rev-vdW-DF2 gives a 5-layer stack of BN in Ab Bc Ca Ac Ca stacking (sites lettered from the bottom, anions in capitals) (remark: not checked against measurements) a mean electrostatic potential at layer 2's atoms minus layer 1's (from the bottom) of 163.0 mV, a mean electrostatic potential at layer 3's atoms minus layer 2's (from the bottom) of 141.1 mV, a mean electrostatic potential at layer 4's atoms minus layer 3's (from the bottom) of 3.0 mV and a mean electrostatic potential at layer 5's atoms minus layer 4's (from the bottom) of -28.4 mV.
optB86b-vdW predicts that a 4-layer-thick MoS2 sheet with an AbA-BcB-CaC-AbA stacking arrangement (sites lettered from the bottom, anions in capitals) (remark: not checked against measurements) has a mean electrostatic potential at layer 2's atoms minus layer 1's (from the bottom) of -50.3 mV, a mean electrostatic potential at layer 3's atoms minus layer 2's (from the bottom) of -59.4 mV and a mean electrostatic potential at layer 4's atoms minus layer 3's (from the bottom) of -66.6 mV.
r²SCAN+rVV10 predicts that a 3-layer stack of MoSe2 in AbA BcB CaC stacking (sites lettered from the bottom, anions in capitals) (remark: not checked against measurements) has a mean electrostatic potential at layer 2's atoms minus layer 1's (from the bottom) of -40.7 mV, an electron transfer upward from layer 1 to layer 2 of 1.42 ×10¹² cm⁻², a mean electrostatic potential at layer 3's atoms minus layer 2's (from the bottom) of -55.6 mV and an electron transfer upward from layer 2 to layer 3 of 1.57 ×10¹² cm⁻².
rev-vdW-DF2 with spin-orbit coupling predicts that a 5-layer stack of WS2 in AbA BcB CbC BcB CaC stacking (sites lettered from the bottom, anions in capitals) (remark: not checked against measurements) has a mean electrostatic potential at layer 2's atoms minus layer 1's (from the bottom) of -51.9 mV, a mean electrostatic potential at layer 3's atoms minus layer 2's (from the bottom) of -0.9 mV, a mean electrostatic potential at layer 4's atoms minus layer 3's (from the bottom) of 0.1 mV and a mean electrostatic potential at layer 5's atoms minus layer 4's (from the bottom) of -67.8 mV.
rev-vdW-DF2 with spin-orbit coupling predicts that the AbA/CaC/AcA/CaC polytype of 4-layer WSe2 (sites lettered from the bottom, anions in capitals) (remark: not checked against measurements) has a mean electrostatic potential at layer 2's atoms minus layer 1's (from the bottom) of 60.2 mV, a mean electrostatic potential at layer 3's atoms minus layer 2's (from the bottom) of 0.5 mV and a mean electrostatic potential at layer 4's atoms minus layer 3's (from the bottom) of -9.3 mV.
rev-vdW-DF2 predicts that a 4-layer stack of InSe in AbbA CaaC AccA CaaC stacking (sites lettered from the bottom, anions in capitals) (remark: not checked against measurements) has a mean electrostatic potential at layer 2's atoms minus layer 1's (from the bottom) of 27.9 mV, a mean electrostatic potential at layer 3's atoms minus layer 2's (from the bottom) of -3.9 mV and a mean electrostatic potential at layer 4's atoms minus layer 3's (from the bottom) of -20.2 mV.